Relaxed structures from a DFT study of atomic H adsorbed on Ir(111) precovered with 1.9 hfac per nm²

They can include metastable forms and reference structures, such as a clean host or a free molecule. Learned potentials proposed many of the starting structures, and made any amorphous part.

A slab (C15F18H4Ir150O6), relaxed in rev-vdW-DF2 with the first 100 atoms held:
193
Lattice="13.643 0 0 -6.8215 11.8152 0 0 0 30" pbc="T T F"
Ir 1.364 0.788 6
Ir 4.093 0.788 6
Ir 6.821 0.788 6
Ir 9.55 0.788 6
Ir 12.279 0.788 6
Ir 0 3.151 6
Ir 2.729 3.151 6
Ir 5.457 3.151 6
Ir 8.186 3.151 6
Ir 10.914 3.151 6
Ir -1.364 5.514 6
Ir 1.364 5.514 6
Ir 4.093 5.514 6
Ir 6.822 5.514 6
Ir 9.55 5.514 6
Ir -2.729 7.877 6
Ir 0 7.877 6
Ir 2.729 7.877 6
Ir 5.457 7.877 6
Ir 8.186 7.877 6
Ir -4.093 10.24 6
Ir -1.364 10.24 6
Ir 1.364 10.24 6
Ir 4.093 10.24 6
Ir 6.822 10.24 6
Ir 0 0 8.228
Ir 2.729 0 8.228
Ir 5.457 0 8.228
Ir 8.186 0 8.228
Ir 10.914 0 8.228
Ir -1.364 2.363 8.228
Ir 1.364 2.363 8.228
Ir 4.093 2.363 8.228
Ir 6.822 2.363 8.228
Ir 9.55 2.363 8.228
Ir -2.729 4.726 8.228
Ir 0 4.726 8.228
Ir 2.729 4.726 8.228
Ir 5.457 4.726 8.228
Ir 8.186 4.726 8.228
Ir -4.093 7.089 8.228
Ir -1.364 7.089 8.228
Ir 1.364 7.089 8.228
Ir 4.093 7.089 8.228
Ir 6.821 7.089 8.228
Ir -5.457 9.452 8.228
Ir -2.729 9.452 8.228
Ir 0 9.452 8.228
Ir 2.729 9.452 8.228
Ir 5.457 9.452 8.228
Ir 0 1.575 10.456
Ir 2.729 1.575 10.456
Ir 5.457 1.575 10.456
Ir 8.186 1.575 10.456
Ir 10.914 1.575 10.456
Ir -1.364 3.938 10.456
Ir 1.364 3.938 10.456
Ir 4.093 3.938 10.456
Ir 6.822 3.938 10.456
Ir 9.55 3.938 10.456
Ir -2.729 6.301 10.456
Ir 0 6.301 10.456
Ir 2.729 6.301 10.456
Ir 5.457 6.301 10.456
Ir 8.186 6.301 10.456
Ir -4.093 8.665 10.456
Ir -1.364 8.665 10.456
Ir 1.364 8.665 10.456
Ir 4.093 8.665 10.456
Ir 6.821 8.665 10.456
Ir -5.457 11.027 10.456
Ir -2.729 11.027 10.456
Ir 0 11.027 10.456
Ir 2.729 11.027 10.456
Ir 5.457 11.027 10.456
Ir 1.364 0.788 12.684
Ir 4.093 0.788 12.684
Ir 6.821 0.788 12.684
Ir 9.55 0.788 12.684
Ir 12.279 0.788 12.684
Ir 0 3.151 12.684
Ir 2.729 3.151 12.684
Ir 5.457 3.151 12.684
Ir 8.186 3.151 12.684
Ir 10.914 3.151 12.684
Ir -1.364 5.514 12.684
Ir 1.364 5.514 12.684
Ir 4.093 5.514 12.684
Ir 6.822 5.514 12.684
Ir 9.55 5.514 12.684
Ir -2.729 7.877 12.684
Ir 0 7.877 12.684
Ir 2.729 7.877 12.684
Ir 5.457 7.877 12.684
Ir 8.186 7.877 12.684
Ir -4.093 10.24 12.684
Ir -1.364 10.24 12.684
Ir 1.364 10.24 12.684
Ir 4.093 10.24 12.684
Ir 6.822 10.24 12.684
Ir 0.001 0.015 14.904
Ir 2.737 0.017 14.931
Ir 5.449 -0.001 14.912
Ir -1.346 2.372 14.915
Ir 1.368 2.371 14.913
Ir 6.804 2.362 14.931
Ir 9.551 2.354 14.883
Ir -2.714 4.718 14.904
Ir 0.005 4.72 14.9
Ir 2.74 4.709 14.93
Ir 5.461 4.718 14.912
Ir 8.178 4.725 14.9
Ir -1.364 7.105 14.905
Ir 1.374 7.093 14.884
Ir 4.106 7.082 14.904
Ir 6.822 7.07 14.917
Ir 9.536 7.08 14.905
Ir -2.726 9.459 14.9
Ir -0.015 9.461 14.916
Ir 2.73 9.454 14.894
Ir 5.456 9.453 14.895
Ir 8.179 9.456 14.883
Ir 1.351 11.807 14.903
Ir 4.094 11.813 14.895
Ir 4.093 2.361 14.979
Ir 9.561 3.916 17.045
Ir -2.731 6.3 17.044
Ir 0.013 6.325 17.045
Ir -4.119 8.664 17.047
Ir 2.721 1.526 17.115
Ir 5.502 1.595 17.113
Ir 8.242 1.581 17.061
Ir 10.924 1.571 17.071
Ir -1.398 3.939 17.126
Ir 4.055 3.965 17.115
Ir 2.699 6.35 17.063
Ir 8.201 6.331 17.129
Ir -1.353 8.637 17.13
Ir 4.091 8.642 17.099
Ir 1.362 8.678 17.071
Ir 6.809 8.66 17.074
Ir -5.483 10.977 17.059
Ir 2.709 11.039 17.102
Ir 5.479 11.038 17.106
Ir 0.016 1.562 17.19
Ir 6.864 3.945 17.155
Ir 1.337 3.976 17.151
Ir 5.435 6.296 17.186
Ir -2.749 10.986 17.151
Ir 0.006 11.047 17.192
H 4.086 10.248 18.141
O 5.869 1.206 19.049
O 4.206 4.486 19.049
O 2.205 1.409 19.052
C 0.922 1.92 19.115
C 5.294 5.338 19.113
C -0.757 11.655 19.113
C 1.061 3.465 19.233
O -1.234 4.226 19.21
C 6.559 4.441 19.233
O 8.375 6.04 19.211
O -1.683 8.633 19.21
C -2.165 11.003 19.231
C -0.082 4.219 19.711
C 7.785 5.05 19.714
C -2.245 9.638 19.715
H 6.306 3.526 19.789
H 1.98 3.708 19.788
H -2.833 11.678 19.787
F 8.196 0.208 20.153
F 3.911 7.001 20.153
F -6.637 11.704 20.158
C 0.208 1.232 20.298
C 5.058 6.303 20.295
C 0.196 11.379 20.296
F 12.572 1.657 20.44
F 6.071 7.191 20.438
F 0.459 10.058 20.444
F 8.701 3.114 20.716
F 1.165 5.946 20.745
F -4.374 9.816 20.73
C 8.475 4.429 20.954
C 0.104 5.128 20.951
C -3.122 9.349 20.958
F 9.644 5.021 21.22
F -0.977 5.881 21.18
F -3.196 8.041 21.221
F 0.856 1.505 21.457
F 4.964 5.606 21.454
F -0.361 11.812 21.454
F 0.355 4.38 22.045
F 7.676 4.529 22.035
F -2.627 9.986 22.038

A slab (C15F18H4Ir150O6), relaxed in rev-vdW-DF2 with the first 100 atoms held:
193
Lattice="13.643 0 0 -6.8215 11.8152 0 0 0 30" pbc="T T F"
Ir 1.364 0.788 6
Ir 4.093 0.788 6
Ir 6.821 0.788 6
Ir 9.55 0.788 6
Ir 12.279 0.788 6
Ir 0 3.151 6
Ir 2.729 3.151 6
Ir 5.457 3.151 6
Ir 8.186 3.151 6
Ir 10.914 3.151 6
Ir -1.364 5.514 6
Ir 1.364 5.514 6
Ir 4.093 5.514 6
Ir 6.822 5.514 6
Ir 9.55 5.514 6
Ir -2.729 7.877 6
Ir 0 7.877 6
Ir 2.729 7.877 6
Ir 5.457 7.877 6
Ir 8.186 7.877 6
Ir -4.093 10.24 6
Ir -1.364 10.24 6
Ir 1.364 10.24 6
Ir 4.093 10.24 6
Ir 6.822 10.24 6
Ir 0 0 8.228
Ir 2.729 0 8.228
Ir 5.457 0 8.228
Ir 8.186 0 8.228
Ir 10.914 0 8.228
Ir -1.364 2.363 8.228
Ir 1.364 2.363 8.228
Ir 4.093 2.363 8.228
Ir 6.822 2.363 8.228
Ir 9.55 2.363 8.228
Ir -2.729 4.726 8.228
Ir 0 4.726 8.228
Ir 2.729 4.726 8.228
Ir 5.457 4.726 8.228
Ir 8.186 4.726 8.228
Ir -4.093 7.089 8.228
Ir -1.364 7.089 8.228
Ir 1.364 7.089 8.228
Ir 4.093 7.089 8.228
Ir 6.821 7.089 8.228
Ir -5.457 9.452 8.228
Ir -2.729 9.452 8.228
Ir 0 9.452 8.228
Ir 2.729 9.452 8.228
Ir 5.457 9.452 8.228
Ir 0 1.575 10.456
Ir 2.729 1.575 10.456
Ir 5.457 1.575 10.456
Ir 8.186 1.575 10.456
Ir 10.914 1.575 10.456
Ir -1.364 3.938 10.456
Ir 1.364 3.938 10.456
Ir 4.093 3.938 10.456
Ir 6.822 3.938 10.456
Ir 9.55 3.938 10.456
Ir -2.729 6.301 10.456
Ir 0 6.301 10.456
Ir 2.729 6.301 10.456
Ir 5.457 6.301 10.456
Ir 8.186 6.301 10.456
Ir -4.093 8.665 10.456
Ir -1.364 8.665 10.456
Ir 1.364 8.665 10.456
Ir 4.093 8.665 10.456
Ir 6.821 8.665 10.456
Ir -5.457 11.027 10.456
Ir -2.729 11.027 10.456
Ir 0 11.027 10.456
Ir 2.729 11.027 10.456
Ir 5.457 11.027 10.456
Ir 1.364 0.788 12.684
Ir 4.093 0.788 12.684
Ir 6.821 0.788 12.684
Ir 9.55 0.788 12.684
Ir 12.279 0.788 12.684
Ir 0 3.151 12.684
Ir 2.729 3.151 12.684
Ir 5.457 3.151 12.684
Ir 8.186 3.151 12.684
Ir 10.914 3.151 12.684
Ir -1.364 5.514 12.684
Ir 1.364 5.514 12.684
Ir 4.093 5.514 12.684
Ir 6.822 5.514 12.684
Ir 9.55 5.514 12.684
Ir -2.729 7.877 12.684
Ir 0 7.877 12.684
Ir 2.729 7.877 12.684
Ir 5.457 7.877 12.684
Ir 8.186 7.877 12.684
Ir -4.093 10.24 12.684
Ir -1.364 10.24 12.684
Ir 1.364 10.24 12.684
Ir 4.093 10.24 12.684
Ir 6.822 10.24 12.684
Ir -0.003 0.006 14.902
Ir 2.736 0.003 14.88
Ir 10.932 0.009 14.917
Ir -1.356 2.363 14.911
Ir 1.356 2.378 14.931
Ir 4.091 2.378 14.901
Ir 6.821 2.362 14.889
Ir 9.567 2.357 14.899
Ir -2.709 4.724 14.931
Ir 2.724 4.733 14.911
Ir 5.441 4.734 14.915
Ir 8.188 4.717 14.883
Ir -4.083 7.09 14.901
Ir -1.369 7.087 14.916
Ir 1.353 7.076 14.934
Ir 4.088 7.082 14.901
Ir 6.808 7.081 14.906
Ir -5.442 9.444 14.907
Ir -2.723 9.434 14.922
Ir -0.015 9.441 14.908
Ir 2.722 9.454 14.882
Ir 5.458 9.468 14.905
Ir -1.363 11.812 14.894
Ir 1.363 11.813 14.89
Ir 0.002 4.725 14.979
Ir 8.173 6.275 17.045
Ir 4.081 8.687 17.048
Ir 6.82 8.667 17.046
Ir -5.432 11.026 17.046
Ir 2.756 1.528 17.056
Ir 5.468 1.588 17.077
Ir 8.175 1.573 17.075
Ir 1.37 3.885 17.114
Ir 6.811 3.918 17.07
Ir 9.49 3.934 17.061
Ir -1.409 3.951 17.112
Ir -2.776 6.303 17.149
Ir 0.04 6.33 17.11
Ir 5.487 6.303 17.127
Ir -4.124 8.681 17.126
Ir 1.401 8.708 17.062
Ir 2.715 11.044 17.074
Ir 5.434 11.001 17.129
Ir -2.738 11.051 17.092
Ir 0.033 11.062 17.101
Ir 0.013 1.535 17.154
Ir 10.906 1.596 17.188
Ir 4.078 3.921 17.196
Ir 2.758 6.337 17.151
Ir -1.334 8.619 17.252
H -1.397 10.222 18.145
O -1.78 3.567 19.047
C 11.665 2.2 19.113
O 1.887 3.771 19.05
C 3.17 4.279 19.115
O -0.132 6.732 19.065
C -0.57 1.55 19.233
C 3.037 5.827 19.231
O 5.333 6.587 19.209
C -2.493 6.748 19.239
C -1.196 7.604 19.154
O -4.264 8.399 19.217
O 5.771 10.995 19.211
C 13.154 0.185 19.716
C 4.185 6.567 19.721
C -3.695 7.403 19.727
H 0.096 2.227 19.79
H -2.278 5.818 19.787
H 2.119 6.069 19.788
F 3.923 2.245 20.141
F 9.532 2.573 20.145
F 0.209 9.227 20.223
C 10.71 1.928 20.294
C 3.881 3.587 20.297
F 10.445 0.608 20.446
C -0.929 8.516 20.371
F 5.153 4.026 20.457
F -1.941 9.394 20.587
F 8.891 5.533 20.704
F 3.024 8.359 20.729
F 1.627 0.384 20.755
C 9.253 6.812 20.979
C 4.006 7.457 20.975
C -6.441 11.712 20.965
F 7.291 10.403 21.217
F 8.16 7.502 21.316
F 5.126 8.119 21.28
F 11.263 2.365 21.453
F 3.219 3.837 21.453
F -0.796 7.769 21.492
F -0.136 0.517 22.046
F 3.635 6.711 22.035
F -3.543 6.792 22.027

A slab (C15F18H4Ir150O6), relaxed in rev-vdW-DF2 with the first 100 atoms held:
193
Lattice="13.643 0 0 -6.8215 11.8152 0 0 0 30" pbc="T T F"
Ir 1.364 0.788 6
Ir 4.093 0.788 6
Ir 6.821 0.788 6
Ir 9.55 0.788 6
Ir 12.279 0.788 6
Ir 0 3.151 6
Ir 2.729 3.151 6
Ir 5.457 3.151 6
Ir 8.186 3.151 6
Ir 10.914 3.151 6
Ir -1.364 5.514 6
Ir 1.364 5.514 6
Ir 4.093 5.514 6
Ir 6.822 5.514 6
Ir 9.55 5.514 6
Ir -2.729 7.877 6
Ir 0 7.877 6
Ir 2.729 7.877 6
Ir 5.457 7.877 6
Ir 8.186 7.877 6
Ir -4.093 10.24 6
Ir -1.364 10.24 6
Ir 1.364 10.24 6
Ir 4.093 10.24 6
Ir 6.822 10.24 6
Ir 0 0 8.228
Ir 2.729 0 8.228
Ir 5.457 0 8.228
Ir 8.186 0 8.228
Ir 10.914 0 8.228
Ir -1.364 2.363 8.228
Ir 1.364 2.363 8.228
Ir 4.093 2.363 8.228
Ir 6.822 2.363 8.228
Ir 9.55 2.363 8.228
Ir -2.729 4.726 8.228
Ir 0 4.726 8.228
Ir 2.729 4.726 8.228
Ir 5.457 4.726 8.228
Ir 8.186 4.726 8.228
Ir -4.093 7.089 8.228
Ir -1.364 7.089 8.228
Ir 1.364 7.089 8.228
Ir 4.093 7.089 8.228
Ir 6.821 7.089 8.228
Ir -5.457 9.452 8.228
Ir -2.729 9.452 8.228
Ir 0 9.452 8.228
Ir 2.729 9.452 8.228
Ir 5.457 9.452 8.228
Ir 0 1.575 10.456
Ir 2.729 1.575 10.456
Ir 5.457 1.575 10.456
Ir 8.186 1.575 10.456
Ir 10.914 1.575 10.456
Ir -1.364 3.938 10.456
Ir 1.364 3.938 10.456
Ir 4.093 3.938 10.456
Ir 6.822 3.938 10.456
Ir 9.55 3.938 10.456
Ir -2.729 6.301 10.456
Ir 0 6.301 10.456
Ir 2.729 6.301 10.456
Ir 5.457 6.301 10.456
Ir 8.186 6.301 10.456
Ir -4.093 8.665 10.456
Ir -1.364 8.665 10.456
Ir 1.364 8.665 10.456
Ir 4.093 8.665 10.456
Ir 6.821 8.665 10.456
Ir -5.457 11.027 10.456
Ir -2.729 11.027 10.456
Ir 0 11.027 10.456
Ir 2.729 11.027 10.456
Ir 5.457 11.027 10.456
Ir 1.364 0.788 12.684
Ir 4.093 0.788 12.684
Ir 6.821 0.788 12.684
Ir 9.55 0.788 12.684
Ir 12.279 0.788 12.684
Ir 0 3.151 12.684
Ir 2.729 3.151 12.684
Ir 5.457 3.151 12.684
Ir 8.186 3.151 12.684
Ir 10.914 3.151 12.684
Ir -1.364 5.514 12.684
Ir 1.364 5.514 12.684
Ir 4.093 5.514 12.684
Ir 6.822 5.514 12.684
Ir 9.55 5.514 12.684
Ir -2.729 7.877 12.684
Ir 0 7.877 12.684
Ir 2.729 7.877 12.684
Ir 5.457 7.877 12.684
Ir 8.186 7.877 12.684
Ir -4.093 10.24 12.684
Ir -1.364 10.24 12.684
Ir 1.364 10.24 12.684
Ir 4.093 10.24 12.684
Ir 6.822 10.24 12.684
Ir 0.017 0.009 14.914
Ir 2.731 0.007 14.911
Ir 8.168 -0.001 14.931
Ir 4.104 2.347 14.931
Ir -1.352 2.355 14.905
Ir 1.368 2.357 14.9
Ir 6.825 2.359 14.916
Ir 9.54 2.366 14.903
Ir 0.001 4.742 14.906
Ir 2.738 4.729 14.883
Ir 5.475 4.715 14.903
Ir 8.183 4.714 14.934
Ir 10.896 4.719 14.906
Ir -1.367 7.093 14.905
Ir 1.348 7.098 14.914
Ir 4.099 7.088 14.894
Ir 6.826 7.085 14.896
Ir 9.54 7.09 14.888
Ir 2.714 9.445 14.9
Ir 5.462 9.447 14.895
Ir -5.452 9.463 14.9
Ir -2.724 9.464 14.936
Ir -0.009 9.451 14.911
Ir 4.092 11.808 14.882
Ir -1.365 11.813 14.978
Ir 10.925 1.55 17.045
Ir -1.364 3.938 17.045
Ir 1.38 3.962 17.045
Ir -2.747 6.299 17.047
Ir -0.035 1.573 17.125
Ir 5.415 1.6 17.112
Ir 4.067 3.989 17.063
Ir 9.572 3.962 17.133
Ir 0.019 6.274 17.13
Ir 2.74 6.323 17.071
Ir 5.447 6.313 17.075
Ir -4.115 8.627 17.058
Ir 4.101 8.658 17.078
Ir 6.805 8.666 17.078
Ir -2.739 10.978 17.114
Ir 0.047 11.046 17.112
Ir 2.783 11.029 17.06
Ir 5.466 11.008 17.071
Ir 2.699 1.611 17.151
Ir 8.228 1.581 17.153
Ir 6.789 3.925 17.201
Ir 8.166 6.312 17.152
Ir -1.38 8.622 17.151
Ir 1.374 8.685 17.194
Ir -5.446 11.012 17.19
H 8.183 6.315 18.75
O 5.571 2.089 19.048
O 0.411 10.659 19.048
O -3.257 10.856 19.05
C 6.651 2.95 19.125
C 0.61 9.293 19.114
C -4.54 11.368 19.114
C 2.421 1.097 19.232
O 0.127 1.862 19.209
C 7.927 2.065 19.233
O 9.738 3.67 19.212
O -0.314 6.27 19.212
C -0.798 8.64 19.231
C 1.279 1.851 19.712
C 9.142 2.691 19.724
C -0.88 7.275 19.713
H 7.684 1.145 19.786
H 3.34 1.339 19.787
H -1.467 9.316 19.785
F -5.291 9.335 20.142
F 5.299 4.648 20.154
F 2.74 9.666 20.151
C 6.395 3.878 20.333
C 1.563 9.02 20.297
C -5.256 10.677 20.294
F 1.828 7.7 20.447
F 7.113 11.112 20.444
F 7.443 4.699 20.583
F 10.128 0.799 20.732
F 2.509 3.592 20.738
F -3.008 7.466 20.728
C 9.813 2.093 20.985
C 1.466 2.755 20.955
C -1.76 6.988 20.954
F 0.375 3.487 21.205
F -1.845 5.679 21.211
F 10.929 2.749 21.314
F 6.189 3.139 21.45
F 1.006 9.455 21.454
F -4.601 10.934 21.453
F 1.748 2.005 22.04
F 8.962 2.122 22.03
F -1.259 7.615 22.038

A slab (C15F18H4Ir150O6), relaxed in rev-vdW-DF2 with the first 100 atoms held:
193
Lattice="13.643 0 0 -6.8215 11.8152 0 0 0 30" pbc="T T F"
Ir 1.364 0.788 6
Ir 4.093 0.788 6
Ir 6.821 0.788 6
Ir 9.55 0.788 6
Ir 12.279 0.788 6
Ir 0 3.151 6
Ir 2.729 3.151 6
Ir 5.457 3.151 6
Ir 8.186 3.151 6
Ir 10.914 3.151 6
Ir -1.364 5.514 6
Ir 1.364 5.514 6
Ir 4.093 5.514 6
Ir 6.822 5.514 6
Ir 9.55 5.514 6
Ir -2.729 7.877 6
Ir 0 7.877 6
Ir 2.729 7.877 6
Ir 5.457 7.877 6
Ir 8.186 7.877 6
Ir -4.093 10.24 6
Ir -1.364 10.24 6
Ir 1.364 10.24 6
Ir 4.093 10.24 6
Ir 6.822 10.24 6
Ir 0 0 8.228
Ir 2.729 0 8.228
Ir 5.457 0 8.228
Ir 8.186 0 8.228
Ir 10.914 0 8.228
Ir -1.364 2.363 8.228
Ir 1.364 2.363 8.228
Ir 4.093 2.363 8.228
Ir 6.822 2.363 8.228
Ir 9.55 2.363 8.228
Ir -2.729 4.726 8.228
Ir 0 4.726 8.228
Ir 2.729 4.726 8.228
Ir 5.457 4.726 8.228
Ir 8.186 4.726 8.228
Ir -4.093 7.089 8.228
Ir -1.364 7.089 8.228
Ir 1.364 7.089 8.228
Ir 4.093 7.089 8.228
Ir 6.821 7.089 8.228
Ir -5.457 9.452 8.228
Ir -2.729 9.452 8.228
Ir 0 9.452 8.228
Ir 2.729 9.452 8.228
Ir 5.457 9.452 8.228
Ir 0 1.575 10.456
Ir 2.729 1.575 10.456
Ir 5.457 1.575 10.456
Ir 8.186 1.575 10.456
Ir 10.914 1.575 10.456
Ir -1.364 3.938 10.456
Ir 1.364 3.938 10.456
Ir 4.093 3.938 10.456
Ir 6.822 3.938 10.456
Ir 9.55 3.938 10.456
Ir -2.729 6.301 10.456
Ir 0 6.301 10.456
Ir 2.729 6.301 10.456
Ir 5.457 6.301 10.456
Ir 8.186 6.301 10.456
Ir -4.093 8.665 10.456
Ir -1.364 8.665 10.456
Ir 1.364 8.665 10.456
Ir 4.093 8.665 10.456
Ir 6.821 8.665 10.456
Ir -5.457 11.027 10.456
Ir -2.729 11.027 10.456
Ir 0 11.027 10.456
Ir 2.729 11.027 10.456
Ir 5.457 11.027 10.456
Ir 1.364 0.788 12.684
Ir 4.093 0.788 12.684
Ir 6.821 0.788 12.684
Ir 9.55 0.788 12.684
Ir 12.279 0.788 12.684
Ir 0 3.151 12.684
Ir 2.729 3.151 12.684
Ir 5.457 3.151 12.684
Ir 8.186 3.151 12.684
Ir 10.914 3.151 12.684
Ir -1.364 5.514 12.684
Ir 1.364 5.514 12.684
Ir 4.093 5.514 12.684
Ir 6.822 5.514 12.684
Ir 9.55 5.514 12.684
Ir -2.729 7.877 12.684
Ir 0 7.877 12.684
Ir 2.729 7.877 12.684
Ir 5.457 7.877 12.684
Ir 8.186 7.877 12.684
Ir -4.093 10.24 12.684
Ir -1.364 10.24 12.684
Ir 1.364 10.24 12.684
Ir 4.093 10.24 12.684
Ir 6.822 10.24 12.684
Ir 0.008 0.015 14.93
Ir 2.721 -0.001 14.911
Ir 8.187 0.001 14.89
Ir 10.919 0.016 14.9
Ir -1.362 2.37 14.912
Ir 4.076 2.363 14.93
Ir 6.822 2.363 14.889
Ir 9.567 2.374 14.919
Ir 0.01 4.71 14.93
Ir 2.732 4.72 14.912
Ir 5.454 4.728 14.903
Ir 8.198 4.722 14.914
Ir 10.914 4.721 14.902
Ir -4.095 7.103 14.915
Ir -1.364 7.09 14.89
Ir 1.377 7.078 14.899
Ir 4.095 7.07 14.92
Ir 6.81 7.08 14.914
Ir -5.453 9.454 14.903
Ir -2.745 9.461 14.919
Ir -0.002 9.451 14.889
Ir 2.732 9.451 14.891
Ir 5.457 9.451 14.889
Ir -1.38 11.809 14.9
Ir 1.364 2.362 14.977
Ir 6.827 3.905 17.049
Ir -2.704 6.326 17.049
Ir -0.009 1.523 17.11
Ir 2.775 1.598 17.11
Ir 5.51 1.575 17.061
Ir 8.196 1.55 17.073
Ir 9.519 3.925 17.127
Ir 1.323 3.967 17.111
Ir 5.459 6.336 17.128
Ir 8.185 6.3 17.095
Ir -0.025 6.354 17.062
Ir -4.07 8.646 17.13
Ir -1.349 8.688 17.073
Ir 1.363 8.679 17.075
Ir 4.065 8.669 17.077
Ir 6.789 8.673 17.051
Ir 0.01 11.02 17.077
Ir 2.716 11.021 17.081
Ir 5.426 10.98 17.06
Ir 10.931 1.553 17.194
Ir 4.133 3.948 17.156
Ir -1.392 3.971 17.151
Ir 2.699 6.298 17.191
Ir -5.474 10.986 17.152
Ir -2.718 11.055 17.198
H 8.19 6.298 18.694
O 3.136 1.221 19.047
O -0.511 1.403 19.048
O 1.466 4.475 19.046
C 11.848 1.907 19.116
C 2.549 5.333 19.114
C -3.483 11.671 19.115
C -1.662 3.453 19.232
O 9.68 4.181 19.215
C 3.818 4.442 19.233
O 5.606 6.065 19.216
O -4.371 8.655 19.216
C -4.888 11.014 19.231
C 10.829 4.186 19.719
C 5.031 5.07 19.721
C -4.948 9.65 19.72
H 3.57 3.525 19.789
H -0.744 3.7 19.787
H -5.561 11.686 19.785
F 5.471 0.24 20.144
F 1.152 6.99 20.142
F 4.296 11.683 20.145
C 11.143 1.21 20.299
C 2.299 6.294 20.297
C -2.527 11.409 20.299
F 9.866 1.634 20.459
F 3.308 7.185 20.456
F -2.259 10.091 20.46
F 5.985 3.161 20.737
F -1.626 5.951 20.75
F 6.573 9.793 20.751
C 5.72 4.47 20.972
C -2.642 5.081 20.972
C 7.836 9.353 20.974
F 9.893 5.779 21.24
F 7.791 8.045 21.247
F 6.867 5.094 21.256
F 3.74 0.039 21.453
F 11.803 1.47 21.454
F 2.192 5.593 21.453
F -2.326 4.33 22.046
F 4.902 4.548 22.041
F -5.317 10.008 22.046
